Compound; System; Theory; Remark; Reactive chemisorption energy, gas-phase reference (negative = exothermic) [eV]
NF3 adsorbed on bare hexagonal La2O3(0001); coverage 0.83 per nm², reacted: split into NO (with O from the surface, on La and O) and 3 × F (on La), 3 F-N bonds opened; HSE06-D3//r2SCAN+rVV10; "not checked against measurements; other products may be lower"; -6.74
SiMe2Cl2 adsorbed on bare monoclinic ZrO2(-111); coverage 0.75 per nm², reacted: split into SiC2H6Cl (on O and Zr) and Cl (on Zr), 1 Si-Cl bond opened; rev-vdW-DF2//r2SCAN+rVV10; "not checked against measurements; other products may be lower"; -2.39
H2O2 on unpassivated, bare Pt(111); coverage 0.94 per nm², reacted: split into 2 × OH (on Pt), 1 O-O bond opened; rev-vdW-DF2; "the same calculation in r2SCAN+rVV10 missed its lab check; other products may be lower"; -2.44
HBr adsorbed on α-cristobalite SiO2(101) with 4.9 NH2 per nm²; coverage 0.61 per nm², reacted: split into Br (unbound) and H (on N), 1 Br-H bond opened; ωB97M-V//r2SCAN+rVV10; "not checked against measurements; the surface is metastable, as it has a lower form; other products may be lower"; -0.83
SiF4 adsorbed on bare bixbyite In2O3(111); coverage 0.56 per nm², reacted: split into SiF3 (on O) and F (on In), 1 Si-F bond opened; r2SCAN+rVV10; "not checked against measurements; other products may be lower"; -1.95
acetone adsorbed on Si(111), with one H on each top Si atom; coverage 0.87 per nm², reacted: C3H7O (with H from the surface, on Si); RPBE-D3//r2SCAN+rVV10; "not checked against measurements; other products may be lower"; -1.36
NH2 adsorbed at the bare WC(0001) surface terminated by W atoms; coverage 1.14 per nm², reacted: split into NH (on W) and H (on W), 1 N-H bond opened; RPBE; "the same calculation in r2SCAN+rVV10 missed its lab check; other products may be lower"; -4.72
N adatom on OH/H-terminated GaAs(110) (one OH per top Ga, one H per top As); coverage 0.74 per nm², reacted: NH (with H from the surface, on As and Ga); RPBE-D3//r2SCAN+rVV10; "not checked against measurements; the surface is metastable, as it has a lower form; other products may be lower"; -3.90
EtSH adsorbed on bare anatase TiO2(001); coverage 0.78 per nm², reacted: split into C2H5S (on Ti) and H (on O), 1 S-H bond opened; HSE06-D3//r2SCAN+rVV10; "not checked against measurements; the real surface's reconstruction is left out; the surface is metastable, as it has a lower form; other products may be lower"; -2.09
GeH4 on unpassivated GaN(10-10); coverage 1.01 per nm², reacted: split into GeH3 (on N) and H (on Ga), 1 Ge-H bond opened; ωB97M-V//r2SCAN+rVV10; "not checked against measurements; other products may be lower"; -2.08
HBr adsorbed on AlN(0001), with OH on three in four of the top Al atoms and H2O on the rest; coverage 1.00 per nm², reacted: split into Br (unbound) and H (on O), 1 Br-H bond opened; rev-vdW-DF2//r2SCAN+rVV10; "not checked against measurements; the slab has an unscreened polarization field; the surface is metastable, as it has a lower form; other products may be lower"; -1.05
Hf(NEtMe)4 adsorbed on hydroxylated monoclinic HfO2(-111), with 2.3 terminal OH, 2.3 bridging OH and 2.3 H2O per nm²; coverage 0.76 per nm², reacted: HfC12H33N4 (with H from the surface, on Hf and O); HSE06-D3//r2SCAN+rVV10; "not checked against measurements; other products may be lower"; -2.68